Simulation summary

harmonic transition-state theory on rev-vdW-DF2 predicts that the conversion of adsorbed CH2CHCHCH2 and adsorbed oxygen into adsorbed CH2CHCCH2 and adsorbed OH on Ir(211) (remark: this method missed its lab check on barriers) has a log10 of the forward rate constant in s⁻¹ (200 °C, per site at unit coverages) of -9.3, a log10 of the forward rate constant in s⁻¹ (300 °C, per site at unit coverages) of -5.4, a log10 of the forward rate constant in s⁻¹ (400 °C, per site at unit coverages) of -2.7 and a log10 of the backward rate constant in s⁻¹ (300 °C, per site at unit coverages) of -0.8.

harmonic transition-state theory on rev-vdW-DF2 gives the decomposition of adsorbed Al(acac) to adsorbed Al and adsorbed acac on the (110) surface of molybdenum (acac: acetylacetonate) (remark: this method missed its lab check on barriers; DFT didn't follow the whole path) a log10 of the forward rate constant in s⁻¹ (200 °C) of 5.8, a log10 of the forward rate constant in s⁻¹ (300 °C) of 7.1, a log10 of the forward rate constant in s⁻¹ (400 °C) of 8.1 and a log10 of the backward rate constant in s⁻¹ (300 °C, per site at unit coverages) of 8.4.

harmonic transition-state theory on optB88-vdW//rev-vdW-DF2 gives O2 dissociation (O2* → 2 O*) on Ru(0001) with 1.3 preadsorbed Cp ligands per nm² (surface cell area 1.59 nm²) (remark: the same calculation in rev-vdW-DF2 missed its lab check on clean surfaces' barriers; an adsorbed state may be short-lived; it may split as it lands) a log10 of the forward rate constant in s⁻¹ (200 °C) of 13.0, a log10 of the forward rate constant in s⁻¹ (300 °C) of 13.1 and a log10 of the forward rate constant in s⁻¹ (400 °C) of 13.1.

harmonic transition-state theory on rev-vdW-DF2 predicts that the reaction of adsorbed RhCl3 with adsorbed SiH3 to form adsorbed RhCl2 and SiH3Cl on silicon-terminated RhSi(011) (MnP-type structure with b < a < c) (remark: this method missed its lab check on barriers; further bonds break past the saddle) has a log10 of the forward rate constant in s⁻¹ (200 °C, per site at unit coverages) of 10.7, a log10 of the forward rate constant in s⁻¹ (300 °C, per site at unit coverages) of 11.3, a log10 of the forward rate constant in s⁻¹ (400 °C, per site at unit coverages) of 11.7 and a log10 of the backward rate constant in s⁻¹ (300 °C, per site at unit coverages) of 13.1.

harmonic transition-state theory on optB88-vdW//rev-vdW-DF2 predicts that the conversion of adsorbed CHC(O)CH2O and adsorbed oxygen into adsorbed CHC(O)CHO and adsorbed OH on Cu(111) (remark: the same calculation in rev-vdW-DF2 missed its lab check on barriers) has a log10 of the forward rate constant in s⁻¹ (200 °C, per site at unit coverages) of 1.9, a log10 of the forward rate constant in s⁻¹ (300 °C, per site at unit coverages) of 3.9, a log10 of the forward rate constant in s⁻¹ (400 °C, per site at unit coverages) of 5.3 and a log10 of the backward rate constant in s⁻¹ (300 °C, per site at unit coverages) of -1.0.

harmonic transition-state theory on r²SCAN+rVV10//rev-vdW-DF2 predicts that the reaction cyclo[CCH(O)CHCHCHCH]* → cyclo[CCCH(O)CHCHCH]* + H* on Rh(211) (remark: the same calculation in rev-vdW-DF2 missed its lab check on barriers; the slab's lower magnetic state isn't used) has a log10 of the forward rate constant in s⁻¹ (200 °C) of 7.9, a log10 of the forward rate constant in s⁻¹ (300 °C) of 8.8, a log10 of the forward rate constant in s⁻¹ (400 °C) of 9.5 and a log10 of the backward rate constant in s⁻¹ (300 °C, per site at unit coverages) of 6.0.

harmonic transition-state theory on RPBE//rev-vdW-DF2 predicts that the elementary step SiI3CH2CHCH2* + * → CH2CHCH2* + SiI3* on Si-terminated CoSi2(111) (remark: the reactant is unbound in this method, so this means little) has a log10 of the forward rate constant in s⁻¹ (200 °C) of -0.8, a log10 of the forward rate constant in s⁻¹ (300 °C) of 1.8 and a log10 of the forward rate constant in s⁻¹ (400 °C) of 3.6.

harmonic transition-state theory on r²SCAN+rVV10//rev-vdW-DF2 gives CHCHCHCHCH* → CHCHCCHCH* + H* on the Al-terminated θ-CuAl2(001) surface (remark: the same calculation in rev-vdW-DF2 missed its lab check on barriers) a log10 of the forward rate constant in s⁻¹ (200 °C) of 3.8, a log10 of the forward rate constant in s⁻¹ (300 °C) of 5.5, a log10 of the forward rate constant in s⁻¹ (400 °C) of 6.7 and a log10 of the backward rate constant in s⁻¹ (300 °C, per site at unit coverages) of 5.7.

harmonic transition-state theory on RPBE//rev-vdW-DF2 gives Al(CH2CHCH2)(C2H5)(ads) → Al(CH2CHCH2)(ads) + C2H5(ads) on mixed-terminated (Al/Rh) RhAl(110) (remark: a bond is so stretched that an adsorbate may be little more than its pieces; the path may not begin at the reactant's pose) a log10 of the forward rate constant in s⁻¹ (200 °C) of 4.6, a log10 of the forward rate constant in s⁻¹ (300 °C) of 6.2 and a log10 of the forward rate constant in s⁻¹ (400 °C) of 7.3.

harmonic transition-state theory on rev-vdW-DF2 gives *Mo(NH2)Cl5 → *Mo(HCl)(NH)Cl4 on β-Mo2N(001) (Mo/N termination) (remark: this method missed its lab check on barriers; only an estimate, as no saddle converged; further bonds break past the saddle) a log10 of the forward rate constant in s⁻¹ (200 °C) of 2.6, a log10 of the forward rate constant in s⁻¹ (300 °C) of 4.6, a log10 of the forward rate constant in s⁻¹ (400 °C) of 6.0 and a log10 of the backward rate constant in s⁻¹ (300 °C) of 7.5.

harmonic transition-state theory on r²SCAN+rVV10//rev-vdW-DF2 predicts that CN(ads) → C(ads) + N(ads) on NiSi(111) with Ni/Si termination (remark: the same calculation in rev-vdW-DF2 missed its lab check on barriers) has a log10 of the forward rate constant in s⁻¹ (200 °C) of -2.4, a log10 of the forward rate constant in s⁻¹ (300 °C) of 0.0 and a log10 of the forward rate constant in s⁻¹ (400 °C) of 1.6.

harmonic transition-state theory on RPBE//rev-vdW-DF2 predicts that the reaction CH3C(CH3)N* + O* → CH3C(CH2)N* + OH* on Ni(111) has a log10 of the forward rate constant in s⁻¹ (200 °C, per site at unit coverages) of 2.9, a log10 of the forward rate constant in s⁻¹ (300 °C, per site at unit coverages) of 4.6, a log10 of the forward rate constant in s⁻¹ (400 °C, per site at unit coverages) of 5.8 and a log10 of the backward rate constant in s⁻¹ (300 °C, per site at unit coverages) of 9.8.

harmonic transition-state theory on optB88-vdW//rev-vdW-DF2 gives surface decomposition of SiHI* to SiH* + I* on the Si termination of tetragonal-phase WSi2(112) (remark: the same calculation in rev-vdW-DF2 missed its lab check on barriers; no saddle was found on the path) a log10 of the forward rate constant in s⁻¹ (200 °C) of 11.9, a log10 of the forward rate constant in s⁻¹ (300 °C) of 12.2, a log10 of the forward rate constant in s⁻¹ (400 °C) of 12.4 and a log10 of the backward rate constant in s⁻¹ (300 °C, per site at unit coverages) of 9.5.

harmonic transition-state theory on optB88-vdW//rev-vdW-DF2 predicts that the elementary step IrCl(CO)* → Ir(CO)* + Cl* on the Si-terminated (011) surface of IrSi (axes b < a < c) (remark: the same calculation in rev-vdW-DF2 missed its lab check on barriers) has a log10 of the forward rate constant in s⁻¹ (200 °C) of 8.4, a log10 of the forward rate constant in s⁻¹ (300 °C) of 9.1, a log10 of the forward rate constant in s⁻¹ (400 °C) of 9.6 and a log10 of the backward rate constant in s⁻¹ (300 °C, per site at unit coverages) of 6.2.

harmonic transition-state theory on RPBE//rev-vdW-DF2 gives the loss of one H atom from adsorbed CH3C(C)CH3 to the W(110) surface, leaving CH3C(C)CH2* and H* a log10 of the forward rate constant in s⁻¹ (200 °C) of 7.1, a log10 of the forward rate constant in s⁻¹ (300 °C) of 8.0, a log10 of the forward rate constant in s⁻¹ (400 °C) of 8.7 and a log10 of the backward rate constant in s⁻¹ (300 °C, per site at unit coverages) of 3.1.

harmonic transition-state theory on RPBE//rev-vdW-DF2 predicts that the reaction Ta((CH3)3CN)(N(CH3)2)* → Ta(N(CH3)2)* + (CH3)3CN* on Al-terminated Al3Ta(110) has a log10 of the forward rate constant in s⁻¹ (200 °C) of -5.0, a log10 of the forward rate constant in s⁻¹ (300 °C) of -1.9, a log10 of the forward rate constant in s⁻¹ (400 °C) of 0.4 and a log10 of the backward rate constant in s⁻¹ (300 °C, per site at unit coverages) of 5.1.